We ran RPBE on Mn substituted on the Si site at the CoSi₂ (fluorite) Σ3 (112)[11̄0] symmetric tilt boundary (with 0.96 solute atoms per square nanometre) (remark: not checked against measurements) and found that its segregation energy from the same sort of site in bulk CoSi2 (negative if bound) (most stable site) is -0.72 eV.